| Formula | Space group | Case | Theory | Remark | Result |
|---|---|---|---|---|---|
| cubic iridium (Ir) | Fm-3m, no. 225 | (5 -1 1) facet, unreconstructed (100) vicinal | RPBE on rescaled PBEsol geometries | not checked against measurements | surface energy σ 2.65 J m⁻² |
| amorphous Ga-Zn oxide (Ga:Zn = 5:1) | - | Ga atom (neighbours O at 1.87, 1.91, 2.01 and 2.17 Å; nearest metal Ga at 2.73 Å; 1.85 Å from the defect) with the most spin in its sphere at an O vacancy holding one H (charge 0; as H on metal; the missing O was bonded to 3 Ga and 1 Zn; nearest metals Ga at 1.6 Å, Ga at 1.9 Å, Ga at 2.3 Å, Zn at 2.7 Å and Ga at 3.4 Å) | LAK on r2SCAN geometries | a learned potential made the glass; this form is never the stable one in HSE06 | local s spin magnetization inside the PAW sphere 0.113 electrons; p component of the local spin magnetization in the PAW sphere 0.103 electrons; d spin density integrated over the atom's PAW sphere 0.008 electrons |